First-principles data

Indium-site aluminum (AlIn) in cubic In<sub>2</sub>O<sub>3</sub> (charge +1, spin 1/2, on the In site with 6 O at a mean 2.19 Å, about C2 symmetry, nucleus: In with 6 O at 2.12 to 2.34 Å, 2.34 Å from the atom with the most spin, mean of 2 alike) was studied in PBEsol on HSE06 geometries, where its quadrupole coupling eQVzz/h of ¹¹⁵In equals 204 MHz and its net spin on the atom (in its Voronoi cell) equals -0.003 electrons.
P on O's site in InGaZnO4 (P2/m) (Ga and Zn ordered in rows, charge 0, spin 1/2, on the O site with 2 Ga and 2 Zn at a mean 2.03 Å, about Cs symmetry, nucleus: In with 6 O at 2.13 to 2.24 Å, 3.44 Å from the atom with the most spin) was studied in PBEsol on HSE06 geometries (remark: this charge is never the stable one), where its quadrupole coupling eQVzz/h of ¹¹⁵In equals 162 MHz and its net spin on the atom (in its Voronoi cell) equals 0.002 electrons.